We ran optB88-vdW//r2SCAN+rVV10 on the reaction [C7H8N]* + Ru(EtCp)2 → EtCp* + [C7H8N]Ru(EtCp) (Ru(EtCp)2 = bis(ethylcyclopentadienyl)ruthenium) at a full inhibitor layer of p-toluidine (bound by toluidine → C7H8N* + ½ H2; 4.0 per nm²) on bare (111) face of copper (1.48 nm² periodic slab model) (remark: not checked against measurements; a higher saddle may lie on the way; a surface atom is drawn up, over an unknown barrier; an inhibitor lifts off the surface, over an unknown barrier; from a constrained structure, not a true saddle; the products lie above the transition state) and found that its E_TS relative to the separated reactants is 3.08 eV.
When the reaction Ru(tmm)(CO)3 → Ru(tmm)(CO)2* + CO* (Ru(tmm)(CO)3 = tricarbonyl(trimethylenemethane)ruthenium) at a full inhibitor layer of 3-hexyne (bound by hexyne → C6H9* + ½ H2; 3.4 per nm²) on bare (0001) face of cobalt (1.47 nm² periodic slab model) is calculated with r2SCAN+rVV10 (remark: not checked against measurements; the top is only an upper limit; the top may be a constrained point on the way into the layer), the E_TS relative to the separated reactants is 2.02 eV.
When the reaction O-H* + HfCl4 → O-HfCl3* + HCl at a full inhibitor layer of 1,2,4-triazole (bound by triazole + OH* → C2H2N3* + H2O; 4.2 per nm²), less one molecule per cell, on amorphous HfO2 film surface with an areal OH density of 6.7/nm² (1.19 nm² periodic slab model) is calculated with ωB97M-V//r2SCAN+rVV10 (remark: not checked against measurements; an unconfirmed saddle; one patch of a glass that a learned potential made), the E_TS relative to the separated reactants is -0.29 eV, the activation energy from the adsorbed state is 1.23 eV and the increase in TS energy caused by the inhibitor, relative to the uninhibited surface, each at its best site is 1.31 eV.
When the reaction Al(iBu)3 → Al(iBu)2* + iBu* (Al(iBu)3 = triisobutylaluminium) at a full inhibitor layer of butanethiol (bound by BuSH → C4H9S* + ½ H2; 6.1 per nm²), less one molecule per cell, on bare (110) face of tungsten (1.48 nm² periodic slab model) is calculated with rev-vdW-DF2//r2SCAN+rVV10 (remark: not checked against measurements; from a constrained structure, not a true saddle; the inhibitors move aside, over an unknown barrier; the reference layer relaxed to a lower form), the E_TS relative to the separated reactants is 6.09 eV, the activation energy from the adsorbed state is 6.74 eV and the increase in TS energy caused by the inhibitor, relative to the uninhibited surface, each at its best site is 8.68 eV.
We ran rev-vdW-DF2//r2SCAN+rVV10 on the reaction HfCl4 → HfCl3* + Cl* at a full inhibitor layer of (dimethylamino)trimethylsilane (bound by SiMe3(NMe2) → SiC3H9* + C2H6N*; 1.1 per nm²), less one molecule per cell, on Ru(0001), with a quarter layer of O in hcp hollows (2×2) (1.76 nm² cell) (remark: not checked against measurements) and found that its E_TS relative to the separated reactants is -2.02 eV, its activation energy from the adsorbed state is 0.48 eV, its increase in TS energy caused by the inhibitor, relative to the uninhibited surface, each at its best site is -0.12 eV and its adsorbed-product state energy with respect to the isolated reactants is -2.28 eV.
We ran optB88-vdW//r2SCAN+rVV10 on the reaction O-H* + GaMe3 → O-GaMe2* + CH4 (GaMe3 = trimethylgallium) at a full inhibitor layer of (dimethylamino)trimethylsilane (bound by SiMe3(NMe2) + H* → SiC3H9* + C2H7N; 2.8 per nm²) on amorphous SiO2 with 4.1 OH per nm² (1.45 nm² cell) (remark: not checked against measurements; one patch of a glass that a learned potential made; the slab has a lower form) and found that its E_TS relative to the separated reactants is 0.97 eV, its activation energy from the adsorbed state is 1.66 eV, its increase in TS energy caused by the inhibitor, relative to the uninhibited surface, each at its best site is 1.45 eV, its adsorbed-product state energy with respect to the isolated reactants is -0.67 eV and its reaction energy from the separated reactants to the separated products is -1.03 eV.
We ran r2SCAN+rVV10 on the reaction [C4H9S]* + Y(MeCp)3 → MeCp* + [C4H9S]Y(MeCp)2 (Y(MeCp)3 = tris(methylcyclopentadienyl)yttrium) at a full inhibitor layer of butanethiol (bound by BuSH → C4H9S* + ½ H2; 5.6 per nm²), less one molecule per cell, on bare (100) face of TiN (1.78 nm² periodic slab model) (remark: not checked against measurements; from a constrained structure, not a true saddle; the reference layer relaxed to a lower form) and found that its E_TS relative to the separated reactants is 3.68 eV.
We ran rev-vdW-DF2//r2SCAN+rVV10 on the reaction MoF6 → MoF5* + F* (opening one of the surface's Si-N bonds) on (0001) face of beta-Si3N4 carrying 6.0 silicon-hydrogen bonds and 6.0 NH groups per square nanometre (1.50 nm² periodic slab model) (remark: r2SCAN+rVV10 missed its lab check on barriers; the path was followed in a higher electronic state) and found that its E_TS relative to the separated reactants is 1.51 eV.
We ran rev-vdW-DF2//r2SCAN+rVV10 on the reaction O-H* + Ru(tmm)(CO)3 → O-Ru(CO)3(tmm·H)* (Ru(tmm)(CO)3 = tricarbonyl(trimethylenemethane)ruthenium) at a full inhibitor layer of butylphosphonic acid (bound by BuPO3H2 + OH* → PC4H10O3* + H2O; 3.4 per nm²), less one molecule per cell, on amorphous MoO3 surface bearing 4.1 OH groups per square nanometer, a model of the native oxide on Mo metal (1.46 nm² periodic slab model) (remark: not checked against measurements; from a constrained structure, not a true saddle; one patch of a glass that a learned potential made; the reference layer relaxed to a lower form) and found that its E_TS relative to the separated reactants is 1.20 eV and its increase in TS energy caused by the inhibitor, relative to the uninhibited surface, each at its best site is 1.01 eV.
We ran optB88-vdW//r2SCAN+rVV10 on the reaction N-H* + Hf(NMe2)4 → N-Hf(NMe2)3* + HNMe2 (Hf(NMe2)4 = tetrakis(dimethylamido)hafnium) at a full inhibitor layer of butanethiol (bound by BuSH + NH2* → C4H9S* + NH3; 3.4 per nm²), less one molecule per cell, on Si(100)-(2×1), with one NH2 and one H on each dimer, and every NH2 on the same side of the row (1.18 nm² cell) (remark: not checked against measurements; an unconfirmed saddle) and found that its E_TS relative to the separated reactants is -0.22 eV and its activation energy from the adsorbed state is 0.94 eV.